clean m-HfO$_{2}$($\bar{1}$11), O atom (in C9H21O3Ti; bonded to C and Ti) of the adsorbed product of the step Ti(OiPr)4 → Ti(OiPr)3* + OiPr*, adsorption density 0.76 nm⁻²
functional: PBEsol ΔSCF on r²SCAN+rVV10 geometries
remark: its lab check passed, but had no case like this; the product may have lower forms
O 1s binding energy (referenced to the vacuum level of the adsorbate-free surface, calibrated to one measured line): 536.82 eV
oxygen 1s core-electron binding energy shift (ΔCEBE) from the same level in the substrate: 1.17 eV